Simulation summary

Mg18 O23 Ti6 (Pmmm, orthorhombic) by DD-RSH-CAM -> computed VBM–CBM gap 1.73 eV
Ac4AsP3 (Pm-3m) by HSE06 -> computed VBM–CBM gap 0.50 eV
Hf7 O32 Sr16 Te1 (P1, triclinic) by PBE0 -> computed VBM–CBM gap 3.96 eV
C1 F1 Th2 (R-3m, rhombohedral) by r2SCAN+rVV10 -> computed VBM–CBM gap 0.00 eV
Pt4Be (I4/m) by r2SCAN -> computed VBM–CBM gap 0.00 eV
B1 Bi3 Ge5 H1 La1 O17 (P1, triclinic) by r2SCANh -> computed VBM–CBM gap 4.42 eV
Se1 Te1 Zn2 (R3m, rhombohedral) by HSE06 -> computed VBM–CBM gap 1.55 eV; vs measured: ZnSe0.5Te0.5 (alloy, F-43m): band gap 2.3 eV
RuN (F-43m), no spin by r2SCANh -> computed VBM–CBM gap 0.00 eV